Simulation summary

DFT-LDA run on tin ditelluride (SnTe2) (Pa-3), (110) surface, t_film = 5.3 Å finished: conduction band minimum below the vacuum level = 3.95 eV
r²SCAN+rVV10 run on NaCdAs (110) surface (F-43m), t_film = 9.2 Å finished: conduction band minimum below the vacuum level = 3.16 eV
GGA-PBEsol run on InSeO3F (100) surface (P-1), t_film = 8.2 Å finished: conduction band minimum below the vacuum level = 4.51 eV
vdW-DF3-opt2 run on KLiCu2Br4 (001) surface (I222), t_film = 12.5 Å finished: conduction band minimum below the vacuum level = 3.49 eV
HLE17 run on Rb2HOBr (P21/m), (010) surface, 11.0 Å film finished: conduction band minimum below the vacuum level = 1.51 eV
HSEsol run on HgGaTeI (P3m1), isolated sheet, 1 layer thick (remark: doubtful) finished: conduction band minimum below the vacuum level = 3.72 eV
r²SCAN+D3(BJ) run on zinc diphosphide (ZnP2) (Pna2_1), (100) surface, t_film = 18.4 Å finished: conduction band minimum below the vacuum level = 3.56 eV
HSE run on Tl2HfSe3 (P21/m), (010) surface, 5.9 Å film finished: conduction band minimum below the vacuum level = 3.42 eV
optPBE-vdW run on MgTlO6I (11-20) surface (P312), t_film = 10.4 Å finished: conduction band minimum below the vacuum level = 7.07 eV
GGA-PBEsol run on tungsten diselenide (WSe2), isolated sheet finished: conduction band minimum below the vacuum level = 3.45 eV
GGA-PBEsol run on Ca2ZrO4 (100) surface (Pbam), t_film = 14.2 Å finished: conduction band minimum below the vacuum level = 3.02 eV
r²SCAN run on Pb3CdSeTe3 (010) surface (Amm2), t_film = 22.0 Å (remark: doubtful: the cell's symmetry or starting geometry may have kept it from a lower structure) finished: conduction band minimum below the vacuum level = 4.29 eV
HSE run on Mg2HfO4 (C2/m), (110) surface, 12.6 Å film finished: conduction band minimum below the vacuum level = 1.92 eV
r²SCAN+SOC run on Pb2CdS3 (001) surface (Cmcm), t_film = 8.7 Å finished: conduction band minimum below the vacuum level = 3.87 eV
r²SCAN run on stishovite (SiO2) (P42/mnm), (110) surface, 8.9 Å film finished: conduction band minimum below the vacuum level = 3.62 eV; vs observed: SiO2 (phase not stated): electron affinity = 0.9 eV
vdW-DF-cx run on KCuTe, (11-20) thin film, film thickness ~11 Å, plane indexed on the ordered lattice finished: conduction band minimum below the vacuum level = 2.77 eV
r²SCAN run on gallium tantalate (GaTaO4) (C2/m), (110) surface, t_film = 10.8 Å finished: conduction band minimum below the vacuum level = 3.10 eV
N12-SX run on InGa3Al2P6 (C2), (100) surface, 11.7 Å film finished: conduction band minimum below the vacuum level = 3.93 eV
HSE run on YAgSnTe3 (001) surface (P2_1/m), t_film = 9.4 Å finished: conduction band minimum below the vacuum level = 3.92 eV
DFT-LDA run on ZrPtSe4 (C2/m), isolated sheet, 1 layer thick finished: conduction band minimum below the vacuum level = 4.93 eV
HSE run on RhAsS (110) surface (P2_13), t_film = 4.1 Å finished: conduction band minimum below the vacuum level = 4.89 eV
GGA-PBEsol run on RbSrCl2Br (P4/mbm), (101) surface, 7.0 Å film (remark: doubtful: the cells may differ in a second way, such as a distortion that only some of them made, so their differences needn't come from the stated change) finished: conduction band minimum below the vacuum level = 1.63 eV
HSE run on CdZn2S2Te (P3m1), (11-20) surface, 6.1 Å film finished: conduction band minimum below the vacuum level = 3.49 eV
r²SCAN+D3(BJ)-ATM run on MgTiN2 (11-20) surface (R-3m), t_film = 7.5 Å finished: conduction band minimum below the vacuum level = 3.45 eV
HISS run on RbCaF3 (P4/mbm), (101) surface, 14.5 Å film finished: conduction band minimum below the vacuum level = 1.42 eV
TASK run on BeZn2Te3 (11-20) surface (P3m1), t_film = 8.4 Å finished: conduction band minimum below the vacuum level = 2.39 eV
GGA-PBEsol run on FrSeO2F (P21/m), (010) surface, 9.9 Å film finished: conduction band minimum below the vacuum level = 3.40 eV
LAK run on SnSSe (P6_3mc), isolated sheet, layer count 4 (remark: doubtful) finished: conduction band minimum below the vacuum level = 6.23 eV
r²SCAN run on AuTe2Cl (010) surface (Cm), t_film = 8.0 Å finished: conduction band minimum below the vacuum level = 5.52 eV
r²SCAN run on Sr2CdTeO6 (C2/m), (010) surface, 8.6 Å film finished: conduction band minimum below the vacuum level = 4.44 eV
HSE run on Rb2LiCrI6 (10-10) surface (P-3m1), t_film = 6.8 Å finished: conduction band minimum below the vacuum level = 3.81 eV
r²SCAN+D3(BJ)-ATM run on LaAuO (101) surface (P4/nmm), t_film = 14.1 Å finished: conduction band minimum below the vacuum level = 3.43 eV